| Compound | Case | Functional | Remark | Result |
|---|---|---|---|---|
| gaseous ScCl2(OiPr) | name: dichloro(isopropoxo)scandium | G0W0@ωB97X-D3(BJ)//ωB97X-D3(BJ) | not checked against measurements | ionization energy of occupied level 19, counted from the highest, degenerate levels grouped 39.9 eV |
| gaseous SiCl2(NMe2) | name: dichloro(dimethylamido)silicon | G0W0@ωB97X-D3(BJ)//ωB97X-D3(BJ) | not checked against measurements | ionization energy of occupied level 19, counted from the highest, degenerate levels grouped 23.5 eV; ionization energy of occupied level 20, counted from the highest, degenerate levels grouped 25.0 eV; ionization energy of occupied level 21, counted from the highest, degenerate levels grouped 25.6 eV; ionization energy of occupied level 22, counted from the highest, degenerate levels grouped 28.5 eV |
| gaseous WCl5(NMe3) | name: pentachloro(trimethylamine)tungsten | G0W0@ωB97X-D3(BJ)//ωB97X-D3(BJ) | not checked against measurements | ionization energy of occupied level 19, counted from the highest, degenerate levels grouped 15.1 eV; ionization energy of occupied level 20, counted from the highest, degenerate levels grouped 17.0 eV; ionization energy of occupied level 21, counted from the highest, degenerate levels grouped 17.7 eV; ionization energy of occupied level 22, counted from the highest, degenerate levels grouped 21.0 eV; ionization energy of occupied level 23, counted from the highest, degenerate levels grouped 23.8 eV; ionization energy of occupied level 24, counted from the highest, degenerate levels grouped 24.2 eV |
| gaseous MnCp(CO)2(NCMe) | name: (acetonitrile)dicarbonyl(cyclopentadienyl)manganese | G0W0@ωB97X-D3(BJ)//ωB97X-D3(BJ) | not checked against measurements | ionization energy of occupied level 19, counted from the highest, degenerate levels grouped 17.8 eV; ionization energy of occupied level 20, counted from the highest, degenerate levels grouped 18.0 eV; ionization energy of occupied level 21, counted from the highest, degenerate levels grouped 22.3 eV; ionization energy of occupied level 22, counted from the highest, degenerate levels grouped 25.4 eV; ionization energy of occupied level 23, counted from the highest, degenerate levels grouped 26.7 eV; ionization energy of occupied level 24, counted from the highest, degenerate levels grouped 29.3 eV |